Computed values

compound & system & method & remark & quadrupole coupling C_Q of ¹⁷O [MHz] \\
\hline
non-crystalline InGaZnO$_4$ & O atom (bonded to 1 Ga and 3 Zn; 3.75 Å from the defect) at interstitial H (charge -1; as a hydroxyl; nearest metals Ga at 2.4 Å, Ga at 2.4 Å, Zn at 2.6 Å, Zn at 3.1 Å and Zn at 3.1 Å) & LAK on r²SCAN geometries & such values missed their lab check; a learned potential made the glass; metals trap two of the electrons, and in HSE06 such forms are almost never as stable as charge +1; includes a lasting rearrangement of the glass & -2.41 \\